Simulation summary

Task: estimate the PBE+D3(BJ) result for SnNbS2Se2 (space group P3m1).
Answer: formation energy -0.66 eV per atom

Task: estimate the PBEsol result for Ti₂HfN₃ (space group P3̄m1).
Answer: formation energy -1.94 eV per atom

Task: estimate the PBEsol result for Zn₄MgCaAs₄ (space group P2/m).
Answer: formation energy -0.48 eV per atom

Q: What does LDA give for Al6PAs5 (space group P3m1)?
A: The formation energy is -0.49 eV per atom.

Task: estimate the PBE result for CoRuLu₂C₂ (space group Pmmm).
Answer: formation energy -0.31 eV per atom

Q: What does LDA give for SnSi₅ (space group P3m1)?
A: The formation energy is 0.10 eV per atom.

Q: What does PBEsol give for ordered Sn₀.₅Ge₀.₅O₂ (space group Cmmm)?
A: The formation energy is -1.74 eV per atom.

Q: What does MACE-MPA-0 (machine-learned potential) give for Mn2RuPtSb2 (space group Pmn21)?
A: The formation energy is -0.06 eV per atom.

Task: estimate the r2SCAN result for Zr₂HfN₃ (space group P2/m).
Answer: formation energy -1.93 eV per atom

Task: estimate the PET-OMat-S (machine-learned potential) result for Fe2GaP (space group P21).
Answer: formation energy -0.28 eV per atom

Q: What does PBEsol give for B2NAs (space group P3m1)?
A: The formation energy is 0.08 eV per atom.

Q: What does PBE+D3(BJ) give for ordered Sn₀.₅Si₀.₅Se₂ (space group P3̄m1)?
A: The formation energy is -0.31 eV per atom.

Task: estimate the PBE result for Sn₃PbBa₂O₉ (space group P4/mmm).
Answer: formation energy -1.89 eV per atom

Q: What does PBEsol+D3 give for ordered Mg₀.₅Zn₀.₅O (space group P3̄m1)?
A: The formation energy is -2.25 eV per atom.

Q: What does r2SCAN+D3(BJ) give for Al₂Se₂Te (space group R3̄m)?
A: The formation energy is -0.73 eV per atom.

Task: estimate the MACE-MPA-0 (machine-learned potential) result for RuAl3 (space group P-6m2).
Answer: formation energy -0.23 eV per atom

Q: What does SevenNet-l3i5 (machine-learned potential) give for CaAu2ZrS4 (space group Pc)?
A: The formation energy is -1.00 eV per atom.

Q: What does PBE give for WCrO6 (space group P4/nmm)?
A: The formation energy is -1.75 eV per atom.

Q: What does PET-OMat-S (machine-learned potential) give for PdPtTi₆ (space group P4/mmm)?
A: The formation energy is -0.39 eV per atom.

Q: What does PBEsol give for LaBi2 (space group Cmmm)?
A: The formation energy is -0.77 eV per atom.

Task: estimate the PBEsol result for ordered Mg₀.₅Zn₀.₅Rh₂O₄ (space group F4̄3m) (remark: doubtful).
Answer: formation energy -1.08 eV per atom

Task: estimate the LDA result for BiSbTe₃ (space group C2/m) (C2/m chemical order, 56% hetero-pairs) (remark: doubtful: it includes the strain energy of another functional's geometry).
Answer: formation energy -0.16 eV per atom

Q: What does PBEsol give for Cu2FeH6 (space group Fm-3m)?
A: The formation energy is 0.23 eV per atom.

Q: What does r2SCAN give for Mg₂SiO₄ (space group P3̄m1) (input structure in space group C2/m)?
A: The formation energy is -2.90 eV per atom.
In experiments on Mg2SiO4 (forsterite, Pnma), the formation enthalpy is -2178.5 kJ/mol (298 K).

Task: estimate the PBEsol result for 3C-SiC (remark: doubtful: it includes the strain energy of another functional's geometry).
Answer: formation energy -0.27 eV per atom
Measurements on it find a formation enthalpy of -65.3 kJ/mol (β, cubic, 298 K).

Task: estimate the PBE result for SnSi7C8 (space group P3m1).
Answer: formation energy -0.06 eV per atom

Task: estimate the LDA result for PbMgCSe (space group R3m).
Answer: formation energy 0.64 eV per atom

Q: What does revTPSS give for Pb₄SnSTe₄ (space group R3m) (remark: doubtful: it includes the strain energy of another functional's geometry)?
A: The formation energy is -0.40 eV per atom.

Task: estimate the PBE+D3(BJ) result for ReSTe (space group P6̄m2).
Answer: formation energy -0.06 eV per atom

Task: estimate the PBEsol result for VTiO₄ (space group Pc).
Answer: formation energy -2.77 eV per atom

Q: What does PET-OMat-S (machine-learned potential) give for a sheet of GeSc₂Te₄?
A: The formation energy is -0.86 eV per atom.

Task: estimate the PBE result for HfMoN (space group Pmn21) (remark: doubtful: it includes the strain energy of another functional's geometry).
Answer: formation energy -0.80 eV per atom